First-principles data

Compound & Space group & System & Method & Remark & ΔE_ads of CO at the RPA level [eV] \\
\hline
(010)-oriented Cu₂HgGeSeS₃ surface & Cm & sites: 1 & RPA, on RPBE's structures & - & -0.42 \\
(001)-oriented Nb₃Ru₄Zn surface & P4/mmm & - & RPA, on RPBE's structures & - & -1.56 \\
(100)-oriented Rh₃Pb₂Sb surface & Cmcm & - & RPA, on RPBE's structures & - & -1.28 \\
(100)-oriented Ta₃B₂ surface & P4/mbm & - & RPA, on RPBE's structures & - & -2.12 \\
(11-21)-oriented WRu₅ surface & P-62m & - & RPA, on RPBE's structures & - & -1.97 \\
(010)-oriented LaRh₂Ge surface & Cmcm & - & RPA, on RPBE's structures & - & -1.39 \\
(100)-oriented Pt₃CuAl surface & Cmmm & sites: 2 & RPA, on RPBE's structures & - & -1.40 \\
(001)-oriented NiIr₃Si₂ surface & P2₁/m & sites: 2 & RPA, on RPBE's structures & - & -1.56 \\
(111)-oriented Ti₂Zn₂Al surface & Cmmm & - & RPA, on RPBE's structures & - & -1.62 \\
(31-1)-oriented Ti₂W₂C₃ surface & C2/m & - & RPA, on RPBE's structures & - & -1.58 \\
(010)-oriented VCr₂C surface & Cmcm & - & RPA, on RPBE's structures & - & -2.29 \\
(20-1)-oriented Ca₂Pt₂Al surface & C2/c & - & RPA, on RPBE's structures & - & -1.27 \\
(001)-oriented Ti₆C₂N surface & C2/m & sites: 2 & RPA, on RPBE's structures & - & -2.30 \\
SmPtGa3 & I-4m2 & (112) surface & RPA, on RPBE's structures & - & -0.44 \\
(001)-oriented TiMo surface & Pm-3m & sites: 2 & RPA, on RPBE's structures & - & -2.75 \\
(010)-oriented Hf₄PdCu surface & Cmmm & - & RPA, on RPBE's structures & - & -2.70 \\
(10-14)-oriented Zr₂CN surface & R-3m & - & RPA, on RPBE's structures & - & -0.25 \\
(0001)-oriented GaZr₄N₃ surface & P6₃/mmc & - & RPA, on RPBE's structures & - & -2.38 \\
TbMgNi & Cmcm & (010) surface & RPA, on RPBE's structures & - & -1.73 \\
(001)-oriented YNi₄Si surface & Cmmm & sites: 2 & RPA, on RPBE's structures & - & -1.73 \\
(10-11)-oriented CaRh₆Si₃As surface & P-6m2 & - & RPA, on RPBE's structures & - & -1.78 \\
(001)-oriented Y₂Ni₅B₄ surface & C2/m & - & RPA, on RPBE's structures & - & -1.76 \\
ScBC & Cmcm & (010) surface, sites: 2 & RPA, on RPBE's structures & - & -1.30 \\
(101)-oriented CaRhH₂ surface & P4/mmm & - & RPA, on RPBE's structures & - & -1.16 \\
Ba2Ag4Cd5 & Fmmm & (001) surface & RPA, on RPBE's structures & relaxed again to a volume 9% larger than its try's & -0.17 \\
Ti3SiO & Cmcm & (110) surface & RPA, on RPBE's structures & - & -2.62 \\
(010)-oriented Pr₂Ni₂Au surface & Cmmm & - & RPA, on RPBE's structures & - & -1.54 \\
(11-20)-oriented V₄CrRu surface & P3m1 & sites: 2 & RPA, on RPBE's structures & - & -2.20 \\
(111)-oriented L12 PtCu₃ surface & - & sites: 1 & RPA, on RPBE's structures & - & -1.38 \\
(0001)-oriented Ti₆Si₂B surface & P-62m & - & RPA, on RPBE's structures & - & -3.46 \\
(10-11)-oriented BaAg₂Zn₃ surface & P6/mmm & sites: 2 & RPA, on RPBE's structures & relaxed again to a volume 9% larger than its try's & -0.06 \\
(010)-oriented perovskite calcium ruthenium trioxide surface & - & sites: 1 & RPA, on RPBE's structures & - & -1.43 \\